Formula & Case & Theory & Mean hole mass by G0W0 [mₑ] \\
\hline
olivine-type Al$_{2}$BeO$_{4}$ & start: r²SCAN, carriers: holes & G0W0@r2SCAN, with spin-orbit coupling where it matters, averaged at 300 K, over all directions & 1.60 \\